alpha-cristobalite SiO₂ (101) surface carrying 4.9 × 10¹⁴ single silanols/cm², band of the antisymmetric Si-O stretch of O bonded to two Si (one mode per cell) at the reacting site before the step O-SiMe3* + SiH(NMe2)3 → O-SiH(NMe2)2* + SiMe3(NMe2) (earlier: SiMe3(NMe2) binds at O-H and loses NMe2 as HNMe2), 1.6 nm² surface cell by r2SCAN+rVV10 => mean length of the stretching bonds 1.626 Å, Cartesian force constant between the bond's two atoms (along the bond) 25.6 eV/Å²
Si(100)-p(2×2) (clean, buckled dimers), band of the Si-N stretch of N bonded to two C and Si (mixed with the N-C stretch of CH3 bonded to N; one mode per cell) at the reacting site after the step Hf(NEtMe)4 → Hf(NEtMe)3* + NEtMe*, 1.2 nm² surface cell by rev-vdW-DF2 (remark: the product may have lower forms) => mean length of the stretching bonds 1.757 Å
uncovered (110) face of molybdenum, band of the antisymmetric Mo-C stretch of C bonded to three Mo and O (mixed with the skeletal bend at C bonded to three Mo and O; one mode per cell) at the reacting site after the step Ru(dmbd)(CO)3 → Ru(dmbd)(CO)2* + CO* (dmbd = 2,3-dimethylbutadiene), 1.1 nm² surface cell by rev-vdW-DF2 (remark: the product may have lower forms) => mean length of the stretching bonds 2.328 Å
uncovered (0001) face of ruthenium, band of the Si-F stretch of F bonded to Si (mixed with the Si-F stretch of F bonded to Ru and Si; the lower in wavenumber of 2 such; one mode per cell) at the reacting site before the step F* + SiF3* → SiF4 (earlier: SiF4 dissociates at its bond to F), 1.0 nm² surface cell by PBEsol => mean length of the stretching bonds 1.650 Å